DFT results

Crystal; Space group; Case; Theory; Remark; Result
OOH adsorbed on Ru(0001) precovered with 11.8 O per nm²; -; 1.02 nm² cell; r2SCAN+rVV10//rev-vdW-DF2; "the same calculation in rev-vdW-DF2 missed its lab check on clean surfaces; an adsorbed state may be short-lived"; E_f (vs. H2O(g), H2(g)) 3.43 eV
Si(100)-2×1 fully covered by H-Si-Si-H dimers; -; recoil ejection of H from the surface, kick 50° from the outward normal at a random open azimuth to the H atom, which has 1 H-Si bond to the surface and is outermost, 1.18 nm² cell at 0 K; RPBE on r2SCAN geometries; the same calculation in r2SCAN missed its lab check on differences between elements' cohesive energies; rigid dissociation energy for loss of neutral H (no atoms relaxed) 3.35 eV
α-quartz silica; -; zirconium–sulfur defect pair (Zr(Si)–S(O)), charge +2; r2SCAN meta-GGA; such values missed their lab check; "initial-state O 1s core-level binding energy shift relative to the pristine crystal for an atom 4.1 Å from the defect center (higher value of 2 inequivalent site types at that distance) 1.95 eV; ΔEB(O 1s) w.r.t. perfect bulk (initial-state approx., 1 atom, 4.2 Å from defect center) 2.93 eV; ΔEB(Si 2p) w.r.t. perfect bulk (initial-state approx., 1 atom, 4.9 Å from defect center) 2.30 eV; ΔEB(Si 2p) w.r.t. perfect bulk (initial-state approx., 1 atom, 5.2 Å from defect center) 1.96 eV"
amorphous In-Ga-Zn oxide (In:Ga:Zn = 1:1:4); -; "metal with a share of the trapped electrons at an O vacancy holding one H (charge -1; with two electrons trapped on metals)"; r2SCAN meta-GGA; "such values missed their lab check; a learned potential made the glass; some sites may ionize in a larger cell; some sites include a lasting rearrangement of the glass; most sites are probably less stable than at charge +1"; "mean absolute ⁷¹Ga quadrupolar coupling constant C_Q over 7 sites where that atom is Ga 21.9 MHz; ⁷¹Ga QCC magnitude (C_Q), min. of 7 sites where the metal is Ga 16.9 MHz; absolute ⁷¹Ga C_Q (highest of 7 sites where that metal is Ga) 29.6 MHz; site-to-site variation (1σ) in the magnitude of the ⁷¹Ga nuclear quadrupole coupling constant C_Q among 7 gallium sites 4.6 MHz"
EtOH adsorbed on hydroxylated α-Al2O3(0001), with 5.1 terminal OH and 5.1 bridging OH per nm²; -; coverage 0.73 per nm², intact; r2SCAN+rVV10; a bond of the surface opens; "Bader charge on the adsorbate (net, positive for electron loss) -0.01 e; vacuum level shift upon adsorption -1.09 eV"
In-Ga-Zn oxide (amorphous, 3:2:1 metal atomic ratio); -; O atom (bonded to 3 Ga at 1.84 to 2.00 Å), defect-free, quenched sample 3; r2SCAN with semicore states; "such values missed their lab check; a learned potential made the glass"; ¹⁷O C_Q 5.54 MHz
the reaction CH2CCHCCH* → CHCCHCCH* + H* on Ir(100); -; -; optB88-vdW//rev-vdW-DF2; not checked against measurements; reaction energy at infinite separation of the adsorbed species 0.02 eV
unpassivated Ge(100) reconstructed into asymmetric dimers with p(2×2) periodicity; -; band of the Mo-O stretch of O bonded to Ge and Mo (one mode per cell) at the reacting site before the step MoO2Cl* → MoO2* + Cl* (earlier: MoO2Cl2 dissociates at its bond to Cl), 1.3 nm² cell; r2SCAN+rVV10; -; "average bond length for the stretching mode 1.836 Å; Cartesian interatomic force constant along the bond 22.9 eV/Å²"
hydroxylated monoclinic HfO2(-111) surface (2.3 terminal OH/nm², 2.3 bridging OH/nm²); -; "N atom (bonded to H and 2 C, and to Hf of the surface; donating an H bond to O) of intact adsorbed HNEt2, coverage 0.76 per nm²"; PBEsol ΔSCF on r2SCAN+rVV10 geometries; not checked against measurements; core-level N 1s binding-energy shift (relative to N bonded to H and 2 C in gaseous HNEt2) -0.17 eV
h-BN-like ZnO with 25% Mn substitution on the cation sublattice, layers constrained to be planar; -; stress-free, one quasi-random Zn36Mn12O48 cell; DFT (PBEsol); not checked against measurements; "unit-cell edge length a 3.454 Å; lattice constant c 4.473 Å"
3C-silicon carbide; -; substitutional boron on the silicon site, net spin 1 μB at charge 0 and 0 μB at charge -1; HISS; such values missed their lab check; "vertical optical emission energy, conduction band to defect, charge 0 before capture 0.60 eV; E_abs for hole photoemission to the valence band from q = 0 (vertical) 2.15 eV"
wurtzite GaN; P63mc; Mn on Ga's site next to interstitial F, charge +1, spin 1, about Cs symmetry, nucleus: F with 1 Mn at 1.85 Å and 2 Ga at 2.03 Å, part of the defect, 1.85 Å from the atom with the most spin; HSE06 hybrid DFT; "may be spin-contaminated; in a test radical the isotropic part was over 25% off the all-electron value"; "¹⁹F isotropic hyperfine interaction A_iso 20.3 MHz; anisotropic ¹⁹F hyperfine constant b (A∥ = a + 2b) -8.35 MHz"
amorphous Ga-Zn-O with Ga:Zn = 1:5; -; O atom (neighbours Ga at 1.83 Å (which has 4 O), Zn at 1.93 Å (4 O), Zn at 1.94 Å (4 O)), defect-free, quenched sample 2, 1 eV broadening, energy scale calibrated to ZnO's measured peak; r2SCAN with half a core hole; "not checked against measurements; a learned potential made the glass"; "O K-edge σ_abs at peak 1 of 4 1.07 Mb; O K-edge XAS intensity at the top of peak 2 of 4 (as a cross section) 1.02 Mb; O K-edge absorption cross section at the 3rd of 4 peaks 0.60 Mb; O K-edge XAS intensity at the top of peak 4 of 4 (as a cross section) 0.63 Mb"
sulfur at the coincidence-lattice interface of molybdenum (110) with the nitrogen-terminated (0001) face of WC-type TaN; -; one solute atom per 1.05 nm², matched at 15:14 surface cells, rotated by 0.4°, TaN strained by 1.4% and -0.7%; r2SCAN meta-GGA; "not checked against measurements; an idealized interface, with no sites tried inside the TaN; the fracture surfaces are metastable; the host has moments that may be an artifact"; free-surface segregation energy of a solute from a substitutional site in bulk Mo to the TaN fracture surface (negative if bound) -2.82 eV
SiH3/Mo3Si(110) (Si-terminated, Si precoverage 14.8 nm⁻²); -; 1.35 nm² cell; optB88-vdW//rev-vdW-DF2; "the same calculation in rev-vdW-DF2 missed its lab check on clean surfaces; the surface itself rearranges; the layer has a lower arrangement that the search missed"; "E_f (vs. SiH4(g), H2(g)) -0.55 eV; change in adsorbate binding energy from the clean surface (positive = weakened, negative = strengthened) 0.43 eV"
the reaction MoCp(CO)2(NO)* → Mo(CO)2(NO)* + (Cp)* on Mo(321) precovered with 10.8 H per nm²; -; 1.67 nm² cell; harmonic transition-state theory on RPBE//rev-vdW-DF2; "the barrier may be far too high, as the path may not begin at the reactant's lowest pose; only an estimate, as no saddle converged; may be too fast, as any rise to the separated fragments isn't counted"; log10 of the reactive sticking probability at 300 °C, assuming no blocking by the layer -17.7